monoclinic (P21/c) ZrO2 with Ge on 3.12% of the cation sites and Ce on 3.12% of the cation sites, stress-free, one quasi-random Zr30GeCeO64 cell
functional: r²SCAN+rVV10
Z*(Ge), mean: 4.49 e
Z*(Zr), mean: 5.31 e
Z*(Ce), mean: 5.46 e
Z*(O), mean: -2.64 e